Crystal; Symmetry; System; Functional; Result
Mg₃PtZn₂; P4/mmm, no. 123; at the lattice parameters of Mg₃PtAu₂; GGA-PBEsol; calculated bandgap energy 0.00 eV
Ni3ZnC; Pm-3m; +1.6% biaxial strain in the (001) plane, other dimensions held; GGA-PBEsol; "density of states within about 0.2 eV of the Fermi energy 0.963 states/eV per atom; E_strain 8.310 meV atom⁻¹; mean in-plane normal stress in the tension-positive convention 7.685 GPa"